Calculated properties

formula, method, remark, mean bond length ⟨d⟩ [Å], energy of formation [eV/atom]
amorphous Si67Mg18B8Al7 oxide, r2SCAN+rVV10, a learned potential made the glass, 1.706, -2.934
amorphous Si59Ca26B15 oxynitride with 39% N, r2SCAN+rVV10, a learned potential made the glass, 1.937, -2.269
boron magnesium oxynitride glass (B₀.₅₈Mg₀.₄₂O₀.₈₁₅N₀.₃₁₇), r2SCAN+rVV10, a learned potential made the glass, 1.762, -2.212
amorphous Al42Ba34B24 oxynitride with 11% N, r2SCAN+rVV10, a learned potential made the glass, 2.276, -2.885
silicon calcium boron yttrium oxynitride glass (Si₀.₅₃Ca₀.₂₃B₀.₁₆Y₀.₀₈O₀.₈₄₂N₀.₅₃₈), r2SCAN+rVV10, a learned potential made the glass, 1.965, -2.325
silicon calcium boron aluminum oxynitride glass (Si₀.₅₆Ca₀.₂₇B₀.₁₁Al₀.₀₆O₀.₇₂₂N₀.₆₁₅), r2SCAN+rVV10, a learned potential made the glass, 1.959, -2.175